Calculated properties

r²SCAN gives Li2MnPuSe4 (space group P2/m) a magnitude of ms(Mn) with SOC of 4.38 μB, a magnitude of ms(Pu) with SOC of 4.12 μB and a net spin moment μS from a spin-orbit calculation of 8.86 μB per formula unit.
r2SCAN+U gives trigonal FrFe(SO4)2 (space group P-3, no. 147) a magnitude of ms(Fe) with SOC of 4.07 μB.
r2SCAN+rVV10 predicts that monoclinic NpHf2Se6 (space group C2/m, no. 12) has a magnitude of ms(Np) with SOC of 2.86 μB.
r²SCAN predicts that cubic Pb2EuAl3O8 (space group Pn-3m, no. 224) has a magnitude of ms(Eu) with SOC of 5.96 μB and a net spin moment μS from a spin-orbit calculation of 5.98 μB per formula unit.
r²SCAN predicts that tetragonal Ta2FeB2 (space group P4/mbm, no. 127) has a magnitude of ms(Fe) with SOC of 2.19 μB.
r2SCAN+rVV10 gives orthorhombic RbMnThS3 (space group Cmcm, no. 63) a magnitude of ms(Mn) with SOC of 3.68 μB and a net spin moment μS from a spin-orbit calculation of 4.00 μB per formula unit.
r2SCAN+rVV10 predicts that monoclinic Tl3Y2PuSe6 (space group C2/m, no. 12) has a magnitude of ms(Pu) with SOC of 4.64 μB and a net spin moment μS from a spin-orbit calculation of 4.86 μB per formula unit.
r2SCAN+rVV10 gives Tl2U2HfSe6 (space group C2/m) a magnitude of ms(U) with SOC of 2.41 μB and a net spin moment μS from a spin-orbit calculation of 5.76 μB per formula unit.
r²SCAN predicts that monoclinic Yb2(SeO4)3 (space group P2_1/c, no. 14) has a magnitude of ms(Yb) with SOC of 0.87 μB and a net spin moment μS from a spin-orbit calculation of 1.83 μB per formula unit.
r²SCAN gives tetragonal YbMnSb2 (space group P4/nmm, no. 129) a magnitude of ms(Mn) with SOC of 4.04 μB.
r²SCAN predicts that rhombohedral Ag2Cr3TaS8 (space group R-3m, no. 166) has a magnitude of ms(Cr) with SOC of 2.79 μB.
r2SCAN+U+rVV10 predicts that triclinic TlHg2MnCl8 (space group P-1, no. 2) has a magnitude of ms(Mn) with SOC of 3.74 μB.